Computed values

Compound	Theory	Remark	BDE(0 K) [eV]
cleavage of the MoO–O bond in gas-phase MoO<sub>2</sub>	r2SCAN-D4//ωB97X-D3(BJ)	not checked against measurements	6.55